- Cs7Cu7O12(O2)2 [Cmcm], (001) surface: r2SCAN+U (remark: may be polar) surface formation energy 0.4 J m⁻²
- Ir2MgSc2Sb2 [P-4m2], (210)-oriented surface: r2SCAN surface formation energy 1.1 J m⁻²
- In6Cu3TlSiTe13 [P1], (01-1)-oriented surface: r2SCAN+rVV10 surface formation energy 0.4 J m⁻²
- PbCoPa [F-43m], (310)-oriented surface, treated as non-magnetic: r2SCAN (remark: perhaps lowered by a distortion) surface formation energy 1.3 J m⁻²